AcBrCl2 (#63) by r2SCAN meta-GGA -> optical dielectric constant calculated with r2SCAN 3.71
Ba2FeTaO6 (Fm-3m) by r2SCAN meta-GGA -> largest atom-resolved magnetic moment 3.96 Bohr magnetons, volume magnetization μ_0M 0.00 T, energy of the lowest non-ferromagnetic order relative to the ferromagnetic state -29 meV per magnetic atom
K2CN2 (#12) by r2SCAN meta-GGA -> static dielectric constant 6.4
CsAlS2 (C2/c) by time-dependent LDA -> main peak position of the TDDFT energy-loss function 20.1 eV
CuAcO3 (#221) by r2SCAN meta-GGA -> theoretical density 9.38 g/cm³, E_coh per atom 5.47 eV atom⁻¹, DOS at the Fermi level 0.068 per eV per atom
LiLaSbAs (P4/nmm) by r2SCAN+rVV10 -> E_f -1.17 eV atom⁻¹
LiRh2Ge (Fm-3m) by DFT (PBEsol) -> phonon-limited resistivity along the most conductive direction at room temperature 3.44 μΩ-cm, resistivity anisotropy ρ_max/ρ_min 1.00, Ziman resistivity ρ_e-ph at T = 77 K 0.47 μΩ-cm, temperature coefficient of the phonon-limited resistivity at room temperature 0.378 % per K, electron momentum relaxation time at room temperature (Drude model) 36.6 fs, PBEsol plasma energy 6.23 eV
Au3La (#194) by r2SCAN+rVV10 -> total magnetic moment per atom 0.00 μ_B/atom
ReTl2NCl4 (#99) by an optimally tuned hybrid with spin-orbit coupling -> theoretical band gap 2.33 eV
AgSb2S3Br (#11) by r2SCAN meta-GGA -> theoretical minimum direct band gap 1.09 eV
ZnCuCa2 (#38) by r2SCAN meta-GGA -> E_f -0.18 eV atom⁻¹
YAB (YAl3B4O12) (#155) by r2SCAN meta-GGA -> ion-clamped dielectric constant 3.08, lowest optical phonon frequency at Γ 83 1/cm, highest zone-centre vibrational frequency including the LO shift 1467 1/cm
scheelite-type YAsO4 by r2SCAN meta-GGA -> E_f -2.61 eV atom⁻¹
NaTl2F3 (I4/mmm) by r2SCAN+rVV10 -> sliding energy barrier 4.70 meV Å⁻², barrier height for layer gliding (at the higher-barrier gap where there are two) 4.70 meV Å⁻²
BiPt2O4 (I41/a) by r2SCAN meta-GGA -> total magnetic moment per atom 0.00 μ_B/atom
Fr2SiCl6 (Fm-3m) by time-dependent LDA -> main peak position of the TDDFT energy-loss function 21.7 eV